Formula; Case; Method; Remark; Result
unsupported (111) nanosheet comprising 8 cationic layers of orthorhombic Pca21-HfO2; polar axis c, with 4 H2O taken up on each face and 1 × (H⁺ taken off on the positive face and H⁺ added on the negative face) per 45 Å² cell; LDA on r2SCAN+rVV10 geometries; not checked against measurements; "E_surf (mean of both faces, relative to the crystal and free H2O at 0 K) -0.7 J m-2; energy with respect to the bulk monoclinic (P21/c) phase and isolated H2O at 0 K -82.1 meV per cation; bulk energy difference ΔE, parent phase minus monoclinic (P21/c) phase 48.6 meV per cation; H2O uptake energy per cell with respect to the clean slab (negative values favor uptake) -14.196 eV"
unsupported (101) nanosheet comprising 8 cationic layers of orthorhombic Pca21-ZrO2; polar axis c, with 1 × (O replaced by N on the positive face and O replaced by F on the negative face) per 37 Å² cell; LDA on r2SCAN+rVV10 geometries; not checked against measurements; "E_surf (mean of both faces, relative to the crystal and free HF and NH3 and H2O at 0 K) 1.9 J m-2; energy relative to the bulk monoclinic (P21/c) phase and free HF and NH3 and H2O at 0 K 592.9 meV per cation; bulk energy difference ΔE, parent phase minus monoclinic (P21/c) phase 40.1 meV per cation; energy change from the bare film (per pair of charges put on the faces, taking up HF and NH3 and giving off H2O, negative if favorable) -0.519 eV; vacuum level difference between the polar faces (positive minus negative) -0.91 eV"
a free-standing (110) film of 3 cation layers cut from non-polar orthorhombic (Pbcn) Hf0.5Zr0.5O2; indexed on a 5.0 × 5.7 × 5.2 Å cell, Hf and Zr in alternate planes, bare; LDA on r2SCAN+rVV10 geometries; not checked against measurements; "E_surf (mean of both faces) 1.5 J m-2; excess energy over the monoclinic bulk crystal (space group P21/c) 827.4 meV per cation; bulk energy difference ΔE, parent phase minus monoclinic (P21/c) phase 194.3 meV per cation; absolute electrostatic potential energy difference between the vacuum regions on either side of the slab 0.00 eV"